crystal; symmetry; system; theory; result
AgCu3O2; R-3m; (0001) surface, 9.2 Å film; HSE06; computed min. direct gap 2.168 eV
GaAs; P3m1; neutral missing gallium atom (v_{Ga}), supercell size: 36 atoms, chemical potential limit: Ga-rich; PBEsol; ΔEf 2.96 eV